Computed values

[r2SCAN meta-GGA] Ir2MgO4 (Fd-3m): formation energy = -1.2 eV per atom
[HSE06 hybrid DFT] In3GdO6 (Ia-3): theoretical band gap = 3.0 eV
[r2SCAN+U] BeWO4 (I41/amd), temperature: 300, grain: 20: lattice thermal conductivity along c at 300 K by the Boltzmann equation in r2SCAN+U = 20.18 W/(m K)
[HSE06 hybrid DFT] Sc2Se3 (Fddd): theoretical least direct gap = 1.48 eV [experimental value: band gap 2.13 eV]
[PBEsol+DMFT at 600 K with no U on the anions] Ru3Sr7O13 (P4/mmm), double counting: following, bands: pbesol, kelvin: 600, wavelength: 633: paramagnet's gap in DMFT's optics = 0.0 eV, reflectance at 633 nm by DMFT = 15 %, absorption coefficient at 633 nm by DMFT = 8.9 per μm, weight of the conductivity under 0.5 eV by DMFT, as a share of the bands' = 76 %, solar absorptance of a metal's flat surface by DMFT = 73 %, daylight transmittance of a metal's 10 nm film by DMFT = 79 %
[r2SCAN+rVV10] Cu3Na2Se3 (Cmcm): net magnetic moment = 0.0 μB per atom
[r2SCAN meta-GGA] Ga2MoO6 (P42/mnm): electronic permittivity by r2SCAN = 5.99
[r2SCAN meta-GGA] SnTi2SrO6(001) slab (I4mm): surface energy = 0.6 J/m²
[G0W0 with spin-orbit coupling] GeTeO5 (P-1): theoretical band gap = 4.7 eV
[r2SCAN, for the best-conducting or the mean polarisation] Bi6Ba5O18 (P321): energy of the lowest plasmon for the best-conducting or the mean polarisation = 1.68 eV
[r2SCAN meta-GGA] WNb4Si3 (I4/mcm): spin polarisation of the current, negative for the minority spin = 0.00 %, lowest plasma frequency of any direction = 2.79 eV, highest plasma frequency of any direction = 3.44 eV, resistivity times mean free path = 17.5 10⁻¹⁶ Ω m², resistivity times mean free path, along the best axis = 13.7 10⁻¹⁶ Ω m², resistivity times mean free path, along the worst axis = 20.4 10⁻¹⁶ Ω m²
[HSE06 hybrid DFT] LaTa7O19 (P1): theoretical band gap = 3.9 eV